Simulation summary

With r²SCAN+rVV10, we obtain for orthorhombic C10H10N4 (P2_12_12, orthorhombic) an average net Bader charge per C atom of 0.45 e, an average net Bader charge per H atom of 0.07 e and an average net Bader charge per N atom of -1.29 e.
Calculations on tetragonal Ba2SrIn (P4mm, tetragonal) with r²SCAN yield an average net Bader charge per Ba atom of 0.47 e, an average net Bader charge per Sr atom of 0.84 e and an average net Bader charge per In atom of -1.77 e.
Calculations on orthorhombic TaNiRhIr (Pmmm, orthorhombic) with r²SCAN yield an average net Bader charge per Ta atom of 1.62 e, an average net Bader charge per Ni atom of -0.06 e, an average net Bader charge per Rh atom of -0.58 e and an average net Bader charge per Ir atom of -0.98 e.
Calculations on CeAuI5 (C2/c) with r²SCAN+rVV10 yield an average net Bader charge per Ce atom of 1.81 e, an average net Bader charge per Au atom of -0.07 e and an average net Bader charge per I atom of -0.35 e.